DFT results

K2NiF4-type Ca2SiO4 in I4/mmm, no. 139, +1.5% shear, axes [001] and [100] | rigid-ion Morse (force field) | energy relative to the unstrained cell 0.623 meV/atom | shear stress 1.209 GPa
wurtzite CdSe in P63mc, no. 186, biaxially strained by -1% in the (0001) plane | Stillinger-Weber (force field) | energy relative to the unstrained cell 2.010 meV/atom | mean in-plane stress, positive in tension -1.174 GPa
YTlSe2 in P63/mmc, no. 194, +2% biaxial (0001) strain at constant perpendicular cell length | PET-OMat-S (machine-learned potential) | energy relative to the unstrained cell 6.404 meV/atom | mean in-plane stress, positive in tension 1.679 GPa
Sc2AlGaN4 in C2/m, no. 12, +2.4% biaxial (001) strain at constant perpendicular cell length | BLYP | energy relative to the unstrained cell 15.88 meV/atom | mean in-plane stress, positive in tension 9.267 GPa
chalcopyrite ZnGeSb2, biaxially strained by +1.5% in the (001) plane | DFT (PBEsol) | energy relative to the unstrained cell 3.022 meV/atom | mean in-plane stress, positive in tension 1.129 GPa
half-Heusler NbIrGe in F-43m, +3% uniaxial strain along [111] | PET-OMat-S (machine-learned potential) | energy relative to the unstrained cell 11.09 meV/atom | uniaxial stress, positive in tension 6.475 GPa
LaCu2Ga3 in P6/mmm, +0.8% biaxial strain in the (10-10) plane | PET-OMat-S (machine-learned potential) | energy relative to the unstrained cell 1.074 meV/atom | mean in-plane stress, positive in tension 1.241 GPa
Ba2LuPO6 in Fm-3m, no. 225, +1.6% biaxial (001) strain at constant perpendicular cell length | optPBE-vdW | energy relative to the unstrained cell 6.584 meV/atom | mean in-plane stress, positive in tension 5.272 GPa